First-principles data

Crystal  Symmetry  System  Method  Remark  Result  measured
Pb2HfTaO6  P4/mmm  +0.5% biaxial strain in the (001) plane  PBE  -  density of states within about 0.2 eV of the Fermi level 0.328 states/eV per atom  -
MnCr₃Se₄  P2/m  +1.2% [100] uniaxial strain  RPBE  -  density of states within about 0.2 eV of the Fermi level 0.738 states/eV per atom; spin polarisation near the Fermi level -18.35 %; largest spin moment on one atom 3.741 μB  -
ScBN₂  P4/mmm  -  SCAN  doubtful  density of states within about 0.2 eV of the Fermi level 0.152 states/eV per atom  -
β-tin Ge  -  -  PBE  -  density of states within about 0.2 eV of the Fermi level 0.411 states/eV per atom; mean Fermi velocity 13.13 10⁵ m/s  -
ZrCu₂P₂  P-3m1  -2.4% [0001] uniaxial strain  LDA  -  density of states within about 0.2 eV of the Fermi level 0.129 states/eV per atom; energy relative to the unstrained cell 5.484 meV/atom; uniaxial stress, positive in tension -4.952 GPa  -
VYS₆  -  freestanding sheet, ε_biax = +4.8% in plane  PBEsol  -  density of states within about 0.2 eV of the Fermi level 0.391 states/eV per atom; spin polarisation near the Fermi level 65.97 %; largest spin moment on one atom 0.729 μB  -
SnTaS₃Se  -  freestanding sheet, ε_biax = +2% in plane  PBEsol  -  density of states within about 0.2 eV of the Fermi level 0.369 states/eV per atom; energy relative to the unstrained cell 6.394 meV/atom; mean in-plane stress, positive in tension 1.334 N/m  -
AgNS₂  Imm2  under an applied pressure of 8 GPa  revTPSS  -  density of states within about 0.2 eV of the Fermi level 0.448 states/eV per atom; mean Fermi velocity 4.692 10⁵ m/s  -
PdPb2  I4/mcm  -  LDA  -  density of states within about 0.2 eV of the Fermi level 0.485 states/eV per atom  -
SnCd₄Se₅  I4/mmm  cell parameters taken from Pb₄SnSe₅  WC  -  density of states within about 0.2 eV of the Fermi level 0.147 states/eV per atom  -
RhCuAl6  P-6m2  at 2.5 GPa  r2SCAN  -  density of states within about 0.2 eV of the Fermi level 0.315 states/eV per atom  -
BiZr₃  P6₃/mmc  -  PBEsol  -  density of states within about 0.2 eV of the Fermi level 1.193 states/eV per atom  -
tetrataenite (NiFe)  -  -1% (001) biaxial strain  AM05  -  density of states within about 0.2 eV of the Fermi level 0.655 states/eV per atom; mean Fermi velocity 4.503 10⁵ m/s; spin polarisation near the Fermi level -24.06 %; largest spin moment on one atom 2.505 μB; energy relative to the unstrained cell 3.348 meV/atom; mean in-plane stress, positive in tension -4.281 GPa  unstrained Fe0.5Ni0.5 (alloy, Fm-3m): ordered moment = 2.6 μB (for Fe, neutron diffraction and magnetometry)
CrMoN2  P-3m1  -  BLYP  -  density of states within about 0.2 eV of the Fermi level 0.736 states/eV per atom; mean Fermi velocity 4.038 10⁵ m/s; shear modulus (Hill average) 197.3 GPa; Young's modulus (Hill average) 488.3 GPa; elastic constant C11 518.1 GPa; elastic constant C12 164.6 GPa  -
Ni3Pd  Fm-3m  -  r2SCAN  -  density of states within about 0.2 eV of the Fermi level 1.026 states/eV per atom; mean Fermi velocity 3.606 10⁵ m/s; spin polarisation near the Fermi level -72.71 %; largest spin moment on one atom 0.813 μB  -
SnIn  P6₃/mmc  -  r2SCAN  -  density of states within about 0.2 eV of the Fermi level 0.494 states/eV per atom; mean Fermi velocity 10.61 10⁵ m/s; shear modulus (Hill average) 10.80 GPa; Young's modulus (Hill average) 30.02 GPa; elastic constant C11 55.86 GPa; elastic constant C12 37.74 GPa  -
HgPbTe₂  R-3m  under an applied pressure of 1 GPa  optB88-vdW  -  density of states within about 0.2 eV of the Fermi level 0.365 states/eV per atom; mean Fermi velocity 6.479 10⁵ m/s  -
FeNiB2  Amm2  -  LDA  -  density of states within about 0.2 eV of the Fermi level 0.518 states/eV per atom; mean Fermi velocity 2.557 10⁵ m/s; spin polarisation near the Fermi level -3.57 %; largest spin moment on one atom 0.694 μB  -
NiCoSi₂As₂  R3m  -  PBEsol  -  density of states within about 0.2 eV of the Fermi level 0.456 states/eV per atom  -
FeBiO₃  R3c  +1% equibiaxial strain in (0001), other strain components zero  WC  not the ground state  density of states within about 0.2 eV of the Fermi level 0.618 states/eV per atom; spin polarisation near the Fermi level -61.13 %; largest spin moment on one atom 2.839 μB  unstrained FeBiO3 (perovskite, R3c): ordered moment = 3.7 μB (for Fe, neutron diffraction)
W3Re  Immm  +4.5% uniaxial strain along [001], other dimensions held  PBEsol  -  density of states within about 0.2 eV of the Fermi level 0.658 states/eV per atom; mean Fermi velocity 5.924 10⁵ m/s; energy relative to the unstrained cell 48.87 meV/atom; uniaxial stress, positive in tension 21.60 GPa  -
IrZr₂  I4/mcm  +1% equibiaxial strain in (001), other strain components zero  PBEsol  -  density of states within about 0.2 eV of the Fermi level 1.198 states/eV per atom; energy relative to the unstrained cell 4.372 meV/atom; mean in-plane stress, positive in tension 3.572 GPa  -
InTbAs  P-6m2  -  PBEsol  -  density of states within about 0.2 eV of the Fermi level 3.046 states/eV per atom; mean Fermi velocity 0.979 10⁵ m/s; spin polarisation near the Fermi level -83.20 %; largest spin moment on one atom 5.606 μB  -
NiPtSi₂  P4mm  +1% [100] uniaxial strain  r2SCAN  -  density of states within about 0.2 eV of the Fermi level 0.246 states/eV per atom; mean Fermi velocity 5.847 10⁵ m/s; energy relative to the unstrained cell 0.425 meV/atom; uniaxial stress, positive in tension 1.015 GPa  -